Calculated properties

r²SCAN predicts that an In atom (bonded to 5 O and 1 H; to 6 O without the defect; 1.84 Å from the defect) at an O vacancy holding one H (charge -1; as H on metal; the missing O was bonded to 2 In and 1 Zn; nearest metals Zn at 1.8 Å, In at 2.3 Å, In at 2.3 Å, Ga at 3.2 Å and Ga at 3.7 Å) in amorphous InGaZnO4 of low density (4.75 g/cm³) (remark: such values missed their lab check, which had only other elements; a learned potential made the glass; metals trap two of the electrons, and in HSE06 such forms are almost never as stable as charge +1) has a C_Q (e²qQ/h) of ¹¹⁵In of 323 MHz and a quadrupolar asymmetry parameter η_Q of 0.80.